With PBEsol, we obtain for ScIn3O6 (R3) a formation energy of -2.1 eV/atom.

With SevenNet-0 (machine-learned potential), we obtain for TlBiS2 (P63/mmc) a formation energy of -0.4 eV/atom.